interstitial H in amorphous In-Ga-Zn oxide (In:Ga:Zn = 3:2:1), charge -1, as a hydroxyl whose O is bonded to Ga at 2.05 Å, In at 2.25 Å, In at 2.28 Å, with the next O 1.6 Å from H by r2SCAN (remark: a learned potential made the glass; this method's wavenumbers just missed their lab check) => harmonic O–H bond-stretching wavenumber 2640 cm^-1, O–H bond length 1.021 angstrom, H Bader charge 0.63 e
initially bare InP(110), after adsorbing 5.4 H per nm², removal of one surface atom as InH(g), 1.47 nm² cell by RPBE//r2SCAN+rVV10 (remark: not checked against measurements; an upper bound) => removal energy at the easiest site found, with any ligands taken from the surface 2.98 eV
alpha-gallium oxide [R-3c], N_O, -1 charge state, 1 × 10²⁰ defects per cm³, excluding scattering by free carriers, isotropic average by PBEsol (partly with r2SCAN force constants) + T-matrix and Boltzmann transport (remark: the same calculation in r2SCAN missed its lab check on dopants that give free carriers) => LTC at room temperature with the defect modelled solely by its mass difference ΔM 15.2 W/(m K)
arsenic triselenide (As2Se3) [C2/m], Na_i, chemical potentials referenced to the elemental phases by HSE06 (remark: a lower state may be missing; not checked against measurements) => formation energy for EF in the middle of the band gap -1.35 eV, lowest-formation-energy charge state at midgap 1 e, E_form at the VBM (q = +1) -1.86 eV
InAs (F-43m) with Cd on 3.7% of the In sites (6.6×10²⁰ cm⁻³), periodic array of neutral dopants, at the undoped r2SCAN+rVV10 lattice, no spin-orbit coupling by HSE06 on r2SCAN geometries (remark: this method missed its lab check) => calculated ΔEg on doping (host-like band edges) -0.034 eV
gaseous SiH2Me, name: dihydrido(methyl)silicon by PBE0-D3(BJ)//ωB97X-D3(BJ) (remark: not checked against measurements) => VIE 8.27 eV, AIE 7.43 eV, vertical electron affinity EA_v 0.48 eV, VDE (anion) 1.50 eV
WF(OH) + F channel of gas-phase WF2(OH) dissociation by CCSD(T)//ωB97X-D3(BJ) (remark: not checked against measurements; a ground state's spin is unsure) => ΔE_diss(0 K) 5.27 eV
pristine Mo(110), C atom (bonded to 3 H and C) of intact adsorbed EtSH, adsorbed at an areal density of 0.89/nm² by r2SCAN on r2SCAN+rVV10 geometries (remark: at best metastable, as a reacted form is lower; the hole is probably overscreened in this small cell; a charge-transfer final state, so the main line may lie higher) => Q_Bader of C (final state, incl. core-hole charge) -1.10 e, adsorbate Bader electron gain in the core-hole state (overstates charge transfer) 0.49
melt-quenched amorphous InGaZnO4 (quench rate 3 K/ps), O atom (neighbours Zn at 2.05 Å (which has 4 O), In at 2.13 Å (5 O), In at 2.18 Å (5 O), In at 2.27 Å (4 O); 2.99 Å from the defect) at an O vacancy (charge +1; the missing O was bonded to 3 In; nearest metals In at 2.1 Å, In at 2.2 Å, In at 2.3 Å, Zn at 2.9 Å and Ga at 3.4 Å) by HSE06 on r2SCAN geometries (remark: not checked against measurements; a learned potential made the glass; this form is never the stable one in HSE06) => A_iso(¹⁷O) -132 MHz, ¹⁷O hyperfine tensor eigenvalue closest to zero -117 MHz, ¹⁷O hyperfine tensor eigenvalue of second-largest magnitude -119 MHz, largest-magnitude principal value of the ¹⁷O hyperfine tensor -159 MHz
H-passivated Si(111) (one H per top Si atom) in which 2.6 H/nm² have been swapped for F, removal of one surface atom as SiF(g), periodic surface cell, 1.15 nm² in area by HSE06//r2SCAN+rVV10 (remark: not checked against measurements; an upper bound) => removal energy at the easiest site found, with any ligands taken from the surface 6.24 eV
the gas-phase reaction GeMe3Br → GeMe3 + Br by a collision-limit estimate on ωB97M-V//PBE0-D3(BJ) (remark: not checked against measurements) => log₁₀ of the upper-bound high-pressure-limit rate coefficient in s⁻¹ at 200 °C -23.7, log₁₀ of the upper-bound high-pressure-limit rate coefficient in s⁻¹ at 300 °C -16.7, log₁₀ of the upper-bound high-pressure-limit rate coefficient in s⁻¹ at 400 °C -11.7
niobium (Nb), Sn_Nb by PBEsol (remark: this method missed its lab check) => one third of the trace of the isotropic elastic dipole tensor, Tr(P)/3 (positive if the defect expands the lattice) 3.2 eV
otherwise H-covered Si(001)-2×1, with its top layer of Ge, reaction SiHCl* → Si* + HCl(g) (elimination from an adsorbed fragment; the group's Cl leaves with one of its own H atoms) bridging neighbouring atoms of two dimers in one row (Ge and Ge), 2.36 nm² cell by HSE06-D3(BJ)//r2SCAN+rVV10 with a ωB97M-V cluster correction (remark: not checked against measurements) => activation energy Ea 2.88 eV, Ea,rev (from adsorbed products) 0.91 eV
SiO2/Si(001) stack (structure 2), Si atom (bonded to 3 O at 1.61 to 1.63 Å and 1 Si at 2.33 Å; 3.1 Å from the defect's centre; 0.6 Å into the amorphous SiO2 from the interface) at a Si dangling bond (backed by three O) (charge 0; spin moment 1 μB; 2.6 Å into the amorphous SiO2 from the interface) in a stack by PBEsol ΔSCF on HSE06 geometries (remark: atoms' shifts narrowly missed their lab check; one small model of the interface; the mean of any spin-split line; the frozen core made Si's shifts 12% too large in test molecules; includes this model's interface dipole) => ΔBE(Si 2p) vs. the interior mean of defect-free Si 2.27 eV
layered hexagonal Al0.83Sc0.17N alloyed with Lu (12.5% of the cation sublattice), flat layers imposed, zero external stress, random alloy modelled by one Al34Sc8Lu6N48 SQS by r2SCAN+rVV10 => volume per cation 22.05 Å3, c/a 1.258
acetone adsorbed on bare Ir(111), associative (non-dissociative) adsorption at 0.98 nm⁻² by r2SCAN+rVV10 => sum of the net atomic Bader charges over the adsorbate 0.06 e, ΔΦ -1.60 eV
a-SiBCN (8 at.% H, Si28B24N54C8H10 supercell), one He atom, TS, one cell's bottleneck, 4 Si/5 B/9 N ring, center 1.82 Å from nearest pristine-glass atom, min. contact 1.91 Å (He–H) by r2SCAN+rVV10 (remark: the glass is a bond-switching model) => highest harmonic frequency from the guest-only partial Hessian 330 cm^-1, 2nd highest harmonic normal-mode frequency of the gas species with the glass network fixed 220 cm^-1
monoclinic HfO2(010) sandwiched between W(110) electrodes with 5.6 additional O atoms/nm², added O atom (bonded to 5 W at 1.96 to 2.32 Å; 3.5 Å into the electrode from the electrode's outer plane) at interstitial O (3.5 Å into the electrode from the electrode's outer plane) in a stack by PBEsol ΔSCF on r2SCAN geometries (remark: atoms' shifts narrowly missed their lab check; one small model of the interface; the shift's zero is unsure by a few tenths of an eV; includes this model's interface dipole) => O 1s binding energy shift referenced to the average in defect-free monoclinic HfO2(010) at 3–5.5 Å from the metal 1.35 eV, initial-state binding-energy shift ΔE_init of O 1s w.r.t. the site average in pristine m-HfO2(010) at a distance of 3 to 5.5 Å from the metal 2.28 eV, final-state relaxation contribution to the O 1s binding energy shift relative to the average for atoms 3 to 5.5 Å from the metal in pristine monoclinic HfO2(010) -0.93 eV
CH3CH(CH2)CH3* → CH3C(CH2)CH3* + H* on Al/Rh-terminated RhAl(110) by optB88-vdW//rev-vdW-DF2 (remark: not checked against measurements) => reaction energy E_rxn, non-interacting separate adsorbates -0.32 eV
pristine Rh(111), F atom (bonded to Ta; one of 3 alike) of intact adsorbed TaF5, adsorbed at an areal density of 1.01/nm² by RPBE ΔSCF on r2SCAN+rVV10 geometries (remark: its lab check passed, but had no case like this) => F 1s binding energy (referenced to the Fermi level, calibrated to one measured line) 684.34 eV
silicon carbodiimide nitride (Si2CN4) [Aea2], Cl_N, Wyckoff 8b site, 1-fold coordinated by C, mean neighbour distance 1.21 Å by r2SCAN => chlorine Bader net charge at a total defect charge of +2 0.18 e, chlorine Bader net charge at a total defect charge of 0 -0.79 e
bare Ru(0001), reaction MoO2Cl2 → MoO2Cl* + Cl* at a full inhibitor layer of 3-hexyne (bound by hexyne → C6H9* + ½ H2; 3.2 per nm²), less one molecule per cell,, 1.57 nm² cell by optB88-vdW//r2SCAN+rVV10 (remark: not checked against measurements; the top may be a constrained point on the way into the layer) => energy of the transition state with respect to the separated reactants -0.44 eV
clean Si-Co-Si trilayer-terminated CoSi2(111), F atom (bonded to Si of the surface; one of 2 alike) of reacted XeF2 (split into Xe (with no bond to the surface) and 2 × F (on Si)), adsorbed at an areal density of 0.91/nm² by RPBE ΔSCF on r2SCAN+rVV10 geometries (remark: its lab check passed, but had no case like this; other products may be lower) => F 1s binding energy (referenced to the Fermi level, calibrated to one measured line) 684.61 eV
amorphous GeO2, reaction Ge-O + HF → Ge-F + H-O of one molecule with one Ge-O bond, at one 1.77 Å bond picked for a low product, with the attacked Ge bonded to 4 O, and the leaving O to 2 Ge at an angle of 114° to the bond by PBE0-D3(BJ) on r2SCAN+rVV10 geometries (remark: a learned potential made the glass) => calculated Γ-point band gap of the cell before the molecule is introduced 5.71 eV, calculated supercell band gap at Γ with the unreacted molecule nearby 5.28 eV, calculated gamma-point energy gap of the simulation cell at the TS geometry 5.67 eV, calculated Γ-point electronic gap of the cell in the reaction's final state 5.40 eV